| Crystal | Symmetry | System | Theory | Remark | Result |
|---|---|---|---|---|---|
| amorphous 4:1:1 indium-gallium-zinc oxide | - | In atom (bonded to 5 O at 2.06 to 2.22 Å), quenched, defect-free, sample ID 3 | r²SCAN | such values missed their lab check, which had only other elements; a learned potential made the glass | ¹¹⁵In quadrupolar coupling constant C_Q -157 MHz; asymmetry parameter of the nuclear quadrupole interaction 0.48 |
| defect-free freestanding graphene with one O atom on it | - | - | HSE06-D3(BJ) on r2SCAN+rVV10 geometries | r2SCAN+rVV10 missed the one such barrier measured; bonds of the sheet break open; partly strain, at r2SCAN+rVV10's lattice constant | TS energy for crossing the sheet (free-atom reference) 3.65 eV; energy relative to ½ O2 (at the transition state for passing through) 6.32 eV |
| beryllium- and silicon-codoped wurtzite GaN, with 16.7% and 16.7% of cation sites occupied, respectively | - | 0 GPa, Ga32Be8Si8N48 quasirandom supercell, single configuration, one polar domain | LDA | not checked against measurements | e33 0.73 C m⁻²; e31 -0.33 C m⁻²; e15 -0.23 C m⁻²; e31,f -0.50 C m⁻² |
| YB6 | Pm-3m | relaxed using the r2SCAN functional | LAK | - | mean Fermi velocity v_F 10.8 ×10⁵ m/s |
| Si | - | substitutional Ir impurity (IrSi), charge 0, spin 1/2, about C3v symmetry, nucleus: Si with 1 Ir at 2.34 Å and 3 Si at 2.35 Å, 2.34 Å from the atom with the most spin | HSE06 | the isotropic part lacks core polarization | isotropic HFCC of ²⁹Si -66.0 MHz; anisotropic ²⁹Si hyperfine constant b (A∥ = a + 2b) -21.8 MHz |
| clean Ru(0001) surface | - | inhibitor layer of bis(dimethylamino)dimethylsilane (bound by SiMe2(NMe2)2 → SiC6H17N2* + ½ H2), simulation cell cross-section 1.57 nm² | r2SCAN+rVV10 | this method missed its lab check on layers' densities and losses | incremental reaction energy per molecule from 0 to 0.6 molecules per nm² -2.20 eV; incremental reaction energy per molecule from 0.6 to 1.3 molecules per nm² -1.40 eV; incremental reaction energy per molecule from 1.3 to 1.9 molecules per nm² -0.79 eV; incremental reaction energy per molecule from 1.9 to 2.5 molecules per nm² 0.69 eV |
| the gas-phase dissociative electron attachment e⁻ + Cu(acac)(C2H4) → Cu(C2H4) + acac⁻ | - | acac: acetylacetonato | r2SCAN-D4//ωB97X-D3(BJ) | not checked against measurements | thermodynamic threshold (T = 0 K) 2.33 eV |
| Ga vacancy near the interface of Al2O3 on GaN(0001) | - | interface 1: Ga-polar GaN(0001) against Al2O3, site 0.8 Å into GaN with 3 N and 1 O neighbours | TASK | one site in one model; a metastable level in HSE06; includes a wider rearrangement of the stack; not converged with the cell's size; the same calculation in HSE06 missed its lab check | Fermi level position above the GaN VBM where the stable charge state changes between -1 and -2 1.37 eV |